First-principles data

Crystal; Symmetry; Theory; Result
HfNb2Mn3; P4/mmm; DFT-r2SCAN; "mean density of states in a window of roughly ±0.2 eV centred on EF 0.567 states/eV per atom; spin polarization P close to the Fermi level -43.88 %; max. atomic spin moment ms 0.289 μB"
TiW2 intermetallic; #164; DFT-PBEsol; "mean density of states in a window of roughly ±0.2 eV centred on EF 1.058 states/eV per atom; average vF 3.837 10⁵ m/s; direction-averaged ωp 6.100 eV; ωp (basal plane) 6.190 eV; c-axis Drude plasma frequency 5.915 eV; ρ0λ averaged over transport directions 6.582 10⁻¹⁶ Ω m²"
Zr4PdAu intermetallic; #97; DFT (LDA); "mean density of states in a window of roughly ±0.2 eV centred on EF 1.094 states/eV per atom; G_VRH 32.30 GPa; aggregate Young's modulus Y (VRH) 90.42 GPa; stiffness matrix element C11 204.4 GPa; stiffness matrix element C12 136.3 GPa; stiffness matrix element C13 108.5 GPa"
L21 TiCu2In; -; DFT-PBEsol; "mean density of states in a window of roughly ±0.2 eV centred on EF 0.478 states/eV per atom; average vF 4.445 10⁵ m/s; direction-averaged ωp 4.385 eV; ρ0λ averaged over transport directions 12.22 10⁻¹⁶ Ω m²"